Calculated properties

PBEsol ΔSCF on r2SCAN+rVV10 geometries predicts that a C atom (in C7H11HfO2; bonded to 3 C and Hf) of the adsorbed product of the step O-Hf(MeCp)2(OMe)* + H2O → O-Hf(MeCp)(OH)(OMe)* + MeCpH (earlier: Hf(MeCp)2Me(OMe) binds at O-H and loses Me as CH4) on α-cristobalite SiO₂ (101) with silanol number α_OH = 4.9 nm⁻² (single silanols) (coverage 0.61 per nm²) (remark: its lab check passed, but had no case like this; the product may have lower forms) has a C 1s core-electron binding energy (CEBE) from the adsorbate-free substrate's vacuum level on a scale anchored to one measured line of 290.73 eV.